Simulation summary

| crystal | symmetry | functional | mean atomic volume [Å³/atom] |
|---|---|---|---|
| Ti$_{2}$NbVO$_{8}$ | Cmm2, No. 35 | DFT (PBEsol) | 10.6 |